Simulation summary

According to LAK, interstitial O in a stack of monoclinic HfO2(010) between TiN(001) electrodes with 3.7 more O per nm² (2.3 Å inside the electrode from interface 1, 9.4×10¹³ per cm²) (remark: one site in one model; the defect moves or rebonds away from this site; not checked against measurements) has a defect formation energy, EF set by the metal electrode, μ from the total energy of the O2 molecule of 1.27 eV. At the HSE06 level, interstitial O in a stack of monoclinic HfO2(010) between W(110) electrodes with 5.6 more O per nm² (1.3 angstrom from the electrode's outer atomic plane at interface no. 2, 9.4×10¹³ per square centimetre) (remark: one site in one model; not checked against measurements) shows a defect formation energy, EF set by the metal electrode, μ from the total energy of the O2 molecule of -3.66 eV. According to r2SCAN, interstitial O in a stack of amorphous Al2O3 between Mo(110) electrodes (3.8 Å from the electrode's outer plane at interface 1, in the amorphous Al2O3, 8.9×10¹³ per cm²) (remark: one site in one model; includes another atom's leaving its site; includes a wider rearrangement of the stack; only one void was searched; not checked against measurements) has a defect formation energy, EF set by the metal electrode, μ from the total energy of the O2 molecule of -2.82 eV. According to LAK, F_O in the TiN(001)/m-ZrO2(010)/TiN(001) stack (N = 9.2×10¹³ cm⁻², m-ZrO2 site coordinated to 3 Zr, 9.8 Å from the electrode's outermost plane at interface 1) (remark: one site in one model; includes a wider rearrangement of the stack; not checked against measurements) has a defect formation energy for electrons exchanged with the electrode Fermi level, with respect to F2 and O2 molecules of 0.46 eV. According to HSE06, Pt(111)/m-HfO2(010)/Pt(111) stack with an interstitial H (3.8 Å into the electrode, measured from interface 1, 9.4×10¹³/cm²) (remark: one site in one model; only metastable here; run without spin; not checked against measurements) has a defect formation energy, EF set by the metal electrode, μ from the total energy of the H2 molecule of 0.18 eV. According to LAK, Al_Hf in a stack of (001)-oriented m-HfO2 between (001)-oriented TaC electrodes (2.2 Å from the outermost electrode layer at interface 1, site with 1 C + 5 O nearest neighbours, areal density 7.5×10¹³ cm⁻²) (remark: one site in one model; not checked against measurements) has an E_form at the electrode's EF, chemical potentials from fcc Al and hcp Hf of 1.14 eV. At the r2SCAN level, N interstitial in a TaN(001)/amorphous HfO2/TaN(001) stack (2.1 angstrom from the electrode's outer atomic plane at interface no. 1, 8.0×10¹³ per square centimetre) (remark: one site in one model; not checked against measurements) shows a defect formation energy, EF set by the metal electrode, μ from the total energy of the N2 molecule of -2.98 eV. According to LAK, La on Si's site in a stack of amorphous SiO2 between TiN(001) electrodes with 1.7 more O per nm² (interface #2, 9.8 Å from the electrode's outermost atomic layer, in amorphous SiO2, CN = 4 (O), 8.6×10¹³/cm²) (remark: one site in one model; includes another atom's leaving its site; includes a wider rearrangement of the stack; not checked against measurements) has a formation energy at the electrode's Fermi level (against double hcp La and Si) of -1.50 eV.